* SiH(CH$_{3}$)$_{3}$_ads on molybdenum (110): rev-vdW-DF2 (remark: some starts fell apart, so it may be short-lived) longest intra-adsorbate C-Si bond length 1.89 Å, internal Si-H bond length of the adsorbate 1.50 Å